First-principles data

| crystal | space group | case | method | remark | result |
|---|---|---|---|---|---|
| amorphous SiO2 with 4.1 OH per nm² | - | reaction O-H* + Ru(chd)(CO)3 → O-Ru(CO)3(chd·H)* (Ru(chd)(CO)3 = tricarbonyl(1,3-cyclohexadiene)ruthenium) at a full inhibitor layer of bis(dimethylamino)dimethylsilane (bound by SiMe2(NMe2)2 + H* → SiC4H12N* + C2H7N; 2.1 per nm²), less one molecule per cell,, 1.45 nm² cell | ωB97M-V//r2SCAN+rVV10 | not checked against measurements; one patch of a glass that a learned potential made; the reference layer relaxed to a lower form; the slab has a lower form | reaction energy with the products still adsorbed, referenced to the separated reactants -0.27 eV |
| gaseous SnH(NMe2)2 | - | name: bis(dimethylamido)hydridotin | binary-encounter-Bethe (BEB) theory on Hartree-Fock orbitals with an ωB97M-V threshold | not checked against measurements; its ionization threshold is unsure | total ionisation cross section σ_ion for 8 eV electrons 0.179 Å²; total ionisation cross section σ_ion for 10 eV electrons 0.722 Å²; total ionisation cross section σ_ion for 12 eV electrons 1.57 Å²; total ionisation cross section σ_ion for 15 eV electrons 3.38 Å²; total ionisation cross section σ_ion for 20 eV electrons 7.61 Å²; total ionisation cross section σ_ion for 30 eV electrons 13.9 Å² |
| gaseous SiBr(OMe)2 | - | name: bromodimethoxosilicon | ωB97M-V//ωB97X-D3(BJ) | - | Si 3p component of the MO emptied upon vertical ionization 29 %; Si 3s component of the MO emptied upon vertical ionization 26 %; O 2p component of the MO emptied upon vertical ionization 19 %; Br 4p component of the MO emptied upon vertical ionization 16 %; ionized-orbital character not attributable to occupied free-atom shells (vertical ionization) 5 %; RMS radius of the vertically ionized orbital 1.8 Å |
| wurtzite Al0.75Sc0.25N containing 8.33 at.% boron relative to total cations | - | (0001) film under +3% biaxial strain, one quasirandom Al32Sc12B4N48 supercell, lowest of the unconstrained polarization-reversal paths found, 48 f.u. reversed | r2SCAN+rVV10 | not checked against measurements | ferroelectric switching barrier 43.3 meV per formula unit |
| amorphous In-Zn-O with In:Zn = 1:3 | - | O atom (neighbours Zn at 1.94 Å (which has 4 O), Zn at 2.01 Å (4 O), Zn at 2.03 Å (4 O), In at 2.06 Å (5 O)), defect-free, quenched sample 3, rearranged to a lower-energy structure, broadened by 1 eV, energy axis aligned to the experimental ZnO peak | LAK with a full core hole on r2SCAN geometries | not checked against measurements; a learned potential made the glass | peak absorption cross section at the oxygen K edge (1st peak out of 4) 0.74 Mb; oxygen K-edge photoabsorption cross section at peak 2 of 4 0.90 Mb; O K-edge XANES peak cross-section (peak 3 of 4) 0.48 Mb; O K-edge NEXAFS peak height (absolute cross section, 4th of 4 peaks) 0.48 Mb |
| bare ruthenium(0001) | - | reaction [C5H9O2]* + Hf(NMe2)4 → NMe2* + [C5H9O2]Hf(NMe2)3* (Hf(NMe2)4 = tetrakis(dimethylamido)hafnium) at a full inhibitor layer of pivalic acid (bound by tBuCOOH → C5H9O2* + ½ H2; 3.8 per nm²), 1.57 nm² supercell | rev-vdW-DF2//r2SCAN+rVV10 | not checked against measurements; a chelated product may be lower; a product has no bond to the surface, and might desorb | reaction energy with the products still adsorbed, referenced to the separated reactants -0.48 eV |
| 4H-silicon carbide | - | Fe at an interstitial site (Fe(i)), 4H polytype, charge -1, spin 1/2, about C1 symmetry, nucleus: Fe with 4 C at 1.98 to 2.02 Å and 6 Si at 2.19 to 2.27 Å, part of the defect and with the most spin | r2SCAN on HSE06 geometries | - | ∫(ρ↑ − ρ↓) dV over the atom's Voronoi cell 0.849 electrons |
| ClF3 adsorbed on bare Ir(111) | - | coverage 0.98 per nm², reacted: split into Cl (on Ir) and 3 × F (on Ir), 3 Cl-F bonds opened | r2SCAN+rVV10 | - | total Bader charge of the atoms originally in the adsorbate -2.04 e; work function change upon adsorption 0.79 eV |
| B occupying Si sites at the coincidence-lattice interface of tetragonal WSi2(110) against N-terminated TiN(111) | - | Γ = 1/0.71 atoms/nm², 4:9 interface supercell, twisted by 0.2°, TiN lattice strained 1.2% and 0.4% | r²SCAN | not checked against measurements; an idealized interface, with no sites tried inside the TiN | segregation energy at the most stable site, relative to a substitutional site in bulk WSi2 (negative = favorable segregation) -1.56 eV |
| 6-cation-layer free-standing (100) slab of C2/m θ-Al2O3 | - | 2×1 slab with HF adsorbed on both sides, 3 per 33 Å² on each, indexed to a 11.8 × 2.9 × 5.6 Å cell | r2SCAN+rVV10 | not checked against measurements; some molecules are loosely bound and turn easily; sensitive to the arrangement of H | absolute vacuum-level difference between the two surfaces 0.00 eV; ionisation potential shift relative to the clean slab (measured from the bulk valence band maximum, averaged over the two faces) 1.02 eV |
| Si(111), with one H on each top Si atom | - | etch step (*Si)Si(OH)3 + HF(g) → *SiH + SiF(OH)3(g) (HF breaking the last Si-Si back bond; once the site has reacted with 2 H2O), 1.15 nm² cell | r2SCAN+rVV10 | - | length of the newly formed Si-H bond in the product 1.47 Å |
| CH2C(O)CHCHCHC(ads) → CH2C(O)CCHCHC(ads) + H(ads) on the Rh(211) surface | - | - | rev-vdW-DF2 | - | C–H distance in the transition state, breaking bond 1.67 Å; TS imaginary mode frequency with a frozen slab (absolute value) 774 cm-1; net atomic Bader charges summed over the adsorbate in the transition state -0.93 e; ΔZPE‡ (forward) -0.16 eV |
| CH3CH2CH3(ads) → CH3CH2CH2(ads) + H(ads) on the Ni(111) surface | - | - | RPBE//rev-vdW-DF2 | - | ETS − E(gas-phase reactant) 1.31 eV |
| cuprite copper(I) oxide | - | Li replacing Cu (Li(Cu)) | HSE | - | only stable charge state 0.00 e |
| IrAl | Pm-3m | randomly located aluminum vacancy defects (V_Al), 6.1 defects per 100 lattice sites, i.e. 12% of the Al sublattice | LDA on PBEsol geometries | - | electronic density of states at the Fermi energy, N(EF) 0.24 states/(eV atom) |
| amorphous In-Ga-Zn-O (In:Ga:Zn = 1:3:2) | - | O atom (bonded to 3 Ga; 3.03 Å from the defect) at an O vacancy (charge 0; the missing O was bonded to 3 Ga; nearest metals Ga at 1.4 Å, Ga at 1.7 Å, Ga at 2.1 Å, Ga at 3.5 Å and Ga at 3.5 Å) | HSE06 on r2SCAN geometries | such values missed their lab check; a learned potential made the glass | C_Q(¹⁷O) 3.91 MHz |
| amorphous In-Zn oxide (In:Zn = 1:1) | - | Zn atom (bonded to 5 O at 1.99 to 2.38 Å), defect-free, quenched sample 3 | LAK on r2SCAN geometries | such values missed their lab check; a learned potential made the glass | ⁶⁷Zn quadrupole coupling constant (C_Q) -13.5 MHz |
| RhCl(CO)2 + CH3CH(CH3)OH → Rh(CH3CH(CH3)O)(CO)2 + HCl (protonolysis, gas phase) | - | - | PW6B95-D3(BJ)//ωB97X-D3(BJ) | the same calculation in ωB97M-V missed its lab check on activation energies; the saddle lies below the separated products | ΔH‡(298 K) relative to separated reactants on the singlet surface 28.8 kJ mol⁻¹ |
| WF6 adsorbed on bare Ge(100), with buckled dimers (p(2×2)) | - | coverage 0.78 per nm², intact | RPA+rSE@PBEsol//r2SCAN+rVV10 | not checked against measurements; partly dissociated, with a bond stretched by over 18% | adsorption energy, defined as E(adsorbate/surface) − E(surface) − E(free adsorbate) -0.52 eV |
| hydroxylated m-ZrO2(-111) at a bridging OH coverage of 4.5 nm⁻² | - | C atom (in C3H5O2; bonded to 2 O and C) of reacted EtCOOH (split into C3H5O2 (on Zr) and H (on O)), adsorbed at an areal density of 0.75/nm² | PBEsol ΔSCF on r2SCAN+rVV10 geometries | its lab check passed, but had no case like this; other products may be lower; less sure, as electrons probably drifted into a level that the hole pulls down | C 1s XPS peak position on a binding-energy scale zeroed at the adsorbate-free surface's vacuum level and calibrated with one measured line 293.02 eV |
| S out-diffusion at the Al(111) surface | - | absorbed S (up to 2.15 Å deep) to adsorbed, each in its lowest-energy site, 2.0 atoms/nm² | BEEF-vdW on rescaled rev-vdW-DF2 geometries | not checked against measurements; a host atom moved far off its site | effective barrier for the overall process, ZPE not included 0.09 eV |
| amorphous form of Ga2O3 | - | Ga atom (bonded to 5 O; 3.75 Å from the defect) at interstitial H (charge -1; as H on metal; nearest metals Ga at 1.6 Å, Ga at 2.1 Å, Ga at 2.8 Å, Ga at 2.8 Å and Ga at 3.5 Å) | r²SCAN | not checked against measurements; a learned potential made the glass; usually not the lowest form at this charge; without the cell's charged background, about 0.2 eV higher per unit of positive charge; with the core hole its sign may differ | initial-state gallium 1s core-electron binding energy minus its mean value in the film without defects -0.52 eV; initial-state Ga 1s core-level shift (CLS) from the same atom's binding energy in the pristine structure -0.29 eV |
| nickel disilicide | Fm-3m | O atoms dispersed at random in the lattice interstices, N_defects/N_sites = 2.9/100 | r2SCAN on PBEsol geometries | - | electronic density of states at the Fermi energy, N(EF) 0.27 states/(eV atom) |
| the gas-phase ion-pair formation e⁻ + InMe(CF3) → InMe⁺ + CF3⁻ + e⁻ | - | - | PBE0-D3(BJ)//ωB97X-D3(BJ) | not checked against measurements | Eth (thermochemical, 0 K) 6.93 eV |
| CuAu-I ordered In0.5Ga0.5As | - | Si–vacancy complex (Si(In)–Va(Ga)), ordered phase of the alloy, minimum-energy defect configuration at each q | DD-r2SCAN | not checked against measurements | min eig(Pij), elastic dipole tensor, q = -1, EF − E_VBM = 0 (positive for expansion) -15.6 eV; P2 (principal elastic dipole components ordered P1 ≤ P2 ≤ P3, positive = expansive), q = -1, EF = E_VBM -10.6 eV; P_max(q = -1, EF = E_VBM), largest eigenvalue of the elastic dipole tensor (positive = expansion) -7.6 eV |
| pair of neutral B and C atoms in vacuum | - | lowest-lying state found, measured from the free-atom dissociation limit | scalar-relativistic LDA | not checked against measurements | interaction potential at an internuclear distance of 0.25 Å 501.6 eV; interaction potential at an internuclear distance of 0.3 Å 333.0 eV; interaction potential at an internuclear distance of 0.35 Å 230.2 eV; interaction potential at an internuclear distance of 0.4 Å 165.1 eV; interaction potential at an internuclear distance of 0.45 Å 122.4 eV; interaction potential at an internuclear distance of 0.5 Å 93.28 eV |
| gas-phase reaction BMe2(O2CH) → BHMe2 + CO2 | - | - | ωB97M(2)//PBE0-D3(BJ) | not checked against measurements | enthalpy change of the reaction at 298 K 75.8 kJ mol⁻¹ |
| zircon-type hafnium orthosilicate | - | N replacing O (N(O)), charge 0, spin 1/2, about Cs symmetry, nucleus: O with 1 Si at 1.63 Å and 2 Hf at 2.11 to 2.28 Å, 2.82 Å from the atom with the most spin, mean of 2 alike | HSE | - | ¹⁷O HFC principal value Aii (lowest in magnitude) -4.19 MHz; ¹⁷O HFC principal value Aii (second largest in magnitude) -4.31 MHz; largest-magnitude principal value of the ¹⁷O hyperfine tensor -15.5 MHz; core spin-polarisation contribution to A_iso(¹⁷O) 2.78 MHz |
| F⁻ attack on the germanium model cluster GeH(OH)2-GeH3 with Ge–Ge bond rupture in aqueous solution | - | associative pathway, 3 additional explicit waters, etchant concentration 1 mol/L | ωB97M-V/SMD//B3LYP-D4 | this method missed its lab check | Eel(reactant complex) − Eel(separated reactants) -47.6 kJ mol⁻¹; ΔE_elec of TS1 (Ge-F formation) vs. separated reactants -28.4 kJ mol⁻¹; ΔE_elec of the first intermediate (adduct) vs. separated reactants -33.5 kJ mol⁻¹; electronic energy of transition state 2, where the germanium–germanium bond breaks, relative to infinitely separated reactants 41.8 kJ mol⁻¹; electronic energy of the post-cleavage intermediate Int2 (new ligand on the central atom) relative to the separated-reactant asymptote 39.2 kJ mol⁻¹; third-transition-state electronic energy ΔE measured from the isolated reactants (Ge–O bond making) 50.0 kJ mol⁻¹ |
| a-InGaZnO4 cooled at a rate of 3 × 10¹² K/s | - | O atom (bonded to 3 In; 3.89 Å from the defect) at an O vacancy holding two H (charge +2; as one H on metal and a hydroxyl; the missing O was bonded to 1 In, 1 Ga and 2 Zn; nearest metals Ga at 1.9 Å, Zn at 2.1 Å, Zn at 2.5 Å, In at 2.6 Å and Ga at 3.5 Å) | r²SCAN | such values missed their lab check; a learned potential made the glass; includes a lasting rearrangement of the glass | C_Q(¹⁷O) 3.37 MHz; electric-field-gradient (EFG) asymmetry η 0.87 |
| Y on the Hf sublattice at the 180° domain boundary on (100) in polar orthorhombic HfO2 (Pca2_1, No. 29) | - | tetragonal order retained and polar layers in registry across the DW, defect charge -1, site (0.5, 0, 0.5) of the nonpolar reference cell, 1 defect/51 Å² of DW | r2SCAN on r2SCAN+rVV10 geometries | not checked against measurements; uncorrected for its images' field, which can attract the wall | abs(ΔE) between the two domains 0.002 eV |
| CuAu | P4/mmm | (111) antiphase boundary, displacement vector 1/2[10-1] | LDA on r2SCAN geometries | the same calculation in r2SCAN missed its lab check | fault energy per unit area 52.7 mJ/m² |